DFT results

Calculations on InP (F-43m) (in compression along [110], other stresses relaxed) with DFT (r2SCAN) (remark: past the first instability in r2SCAN) yield a smallest indium–phosphorus separation at maximum stress between atoms that were neighbours at zero strain of 2.5 Å and a max. In-P interatomic distance at max. stress (zero-strain neighbor list) of 2.52 Å.